Calculated properties

Ba2HfTaO6 (Fm-3m) / DFT (r2SCAN) / density 8.585 g/cm³ / mean distance to the nearest neighbour 2.216 Å / lattice constant a 8.266 Å / mean distance from the Hf site to its 6 nearest neighbours 2.102 Å
Ba2Ag5BiSe6 (C2/m) / DFT (r2SCAN) / density 6.760 g/cm³ / mean distance to the nearest neighbour 2.773 Å / lattice constant a 14.28 Å / lattice constant b 4.411 Å / lattice constant c 11.71 Å / β of the conventional cell 94.31 °
MgAuAs (P63mc) / DFT-PBEsol / density 8.564 g/cm³ / mean distance to the nearest neighbour 2.687 Å / lattice constant a 4.284 Å / lattice constant c 7.227 Å / mean distance from the Mg site to its 12 nearest neighbours 3.089 Å
TaMoW2 (Fm-3m) / DFT (r2SCAN) / density 16.41 g/cm³ / mean distance to the nearest neighbour 2.767 Å / lattice constant a 6.390 Å / mean distance from the Mo site to its 8 nearest neighbours 2.767 Å